First-principles data

formula  space group  system  theory  cell volume per atom [A^3/atom]
Ti3AlC2  P6_3/mmc, hexagonal  uniaxial strain ε = +3% along [11-20]  PET-MAD-S 1.6 (machine-learned potential)  13